Simulation summary

At the r2SCAN level, a V_F (q = 0) center in C2 F1 Sc3 in P-3m1, #164 (24-atom simulation cell, with respect to the elemental phases) shows a defect formation enthalpy ΔH_f of 6.15 eV.
At the PET-MAD-S 1.6 (machine-learned potential) level, ordered Cd0.25Mg0.75Se0.25S0.75 in Pmm2, #25 shows a volume per atom of 24.1 Å3/atom.
According to PBE+D4, a (11-20)-oriented ordered Ga0.4Al0.6As0.8Sb0.2 surface in R3m, #160 (thickness t = 8.1 Å) has an EA of 4.15 eV.
At the r2SCAN level, ScZnSi in P-6m2 shows a length of lattice vector a of 4.127 Å and a c-axis length of 3.332 Å.